DFT results

With LDA, we obtain for monoclinic Nb₃Ge₅As (C2) an energy of formation of -0.44 eV per atom.